Crystal, Case, Method, Remark, s-like net spin within the atom's PAW radius [electrons], p component of the local spin magnetization in the PAW sphere [electrons], d spin density integrated over the atom's PAW sphere [electrons]
InGaZnO4 in a low-density amorphous state at 5.24 g/cm³, "Zn atom (neighbours O at 1.95, 1.96 and 1.97 Å; nearest metal Zn at 2.79 Å; 2.14 Å from the defect) at an O vacancy with one H 3.8 Å away (charge 0; as H on metal; the missing O was bonded to 1 In and 2 Zn; the metals nearest to the vacant site are Zn at 1.8 Å, In at 1.9 Å, Zn at 2.1 Å, Zn at 2.5 Å and Zn at 3.2 Å)", r²SCAN, a learned potential made the glass; this form is never the stable one in HSE06, 0.008, 0.016, 0.012